DFT results

- beta-gallium(III) oxide, zinc-for-gallium substitution (Zn(Ga)), on the 4i site with 4 O neighbours at a mean 1.85 Å: r2SCAN meta-GGA number of unpaired electrons in the 0 charge state 1, number of unpaired electrons in the -1 charge state 0.0
- GaN (gallium nitride), boron-for-nitrogen substitution (B(N)): r2SCAN meta-GGA (remark: the spin is unsure) number of unpaired electrons in the +4 charge state 0.0, number of unpaired electrons in the 0 charge state 2, number of unpaired electrons in the -1 charge state 1, number of unpaired electrons in the -2 charge state 0.0, B site-projected magnetic moment inside the PAW augmentation sphere, defect charge 0 0.52 μ_B, B site-projected magnetic moment inside the PAW augmentation sphere, defect charge -1 0.26 μ_B
- anatase TiO2 [I41/amd], interstitial Pt: r2SCAN meta-GGA (remark: the spin is unsure; a lower state may be missing) number of unpaired electrons in the +5 charge state 1, number of unpaired electrons in the +4 charge state 0.0, number of unpaired electrons in the +2 charge state 0.0, Pt site-projected magnetic moment inside the PAW augmentation sphere, defect charge +5 0.30 μ_B
- alpha-molybdenum ditelluride, silicon-for-molybdenum substitution (Si(Mo)): r2SCAN+rVV10 (remark: the spin is unsure) number of unpaired electrons in the +2 charge state 0.0, number of unpaired electrons in the 0 charge state 2, number of unpaired electrons in the -1 charge state 1, number of unpaired electrons in the -2 charge state 0.0, Si site-projected magnetic moment inside the PAW augmentation sphere, defect charge 0 0.01 μ_B, Si site-projected magnetic moment inside the PAW augmentation sphere, defect charge -1 0.01 μ_B